zircon-type hafnium silicate, Ag dopant on a Si site (Ag_Si) / r2SCAN with HSE06 band edges (remark: such peaks were too low in GaN) / luminescence peak if a centre of charge -1 captures an electron radiatively 3.27 eV
MgZnSe2 (#115), As dopant on a Mg site (As_Mg), an ordered alloy / r2SCAN+rVV10 with HSE06 band edges (remark: such peaks were too low in GaN) / luminescence band maximum for radiative capture of a hole by the defect with charge 0 0.99 eV
InAl7N8 (#8), Re dopant on an In site (Re_In), an ordered alloy / r2SCAN with HSE06 band edges (remark: such peaks were too low in GaN) / luminescence band maximum for radiative capture of a hole by the defect with charge +1 1.75 eV
zinc-blende GaP (F-43m), Ca on Ga's site / r2SCAN with HSE06 band edges (remark: such peaks were too low in GaN; this method missed its lab check on levels) / luminescence peak if a centre of charge 0 captures an electron radiatively 1.46 eV